Simulation summary

Task: estimate the HSE06 with spin-orbit coupling where it matters, at 300 K result for Bi2Ti2O7 (space group Fd-3m).
Answer: density of states effective mass for electrons mde with the HSE06 hybrid functional 2.74 m₀

Task: estimate the HSE06 with spin-orbit coupling where it matters, at 300 K result for chalcopyrite cadmium silicon diarsenide.
Answer: density of states effective mass for electrons mde with the HSE06 hybrid functional 0.09 m₀

Task: estimate the HSE06 with spin-orbit coupling where it matters, at 300 K result for MgAs2Cl2 (space group R-3m).
Answer: density of states effective mass for electrons mde with the HSE06 hybrid functional 2.37 m₀

Q: What does HSE06 with spin-orbit coupling where it matters, at 300 K give for CoSbSe (space group P213) (carriers: both)?
A: The density of states effective mass for electrons mde with the HSE06 hybrid functional is 3.03 m₀ and the HSE06 density-of-states hole mass mdh is 1.26 m₀.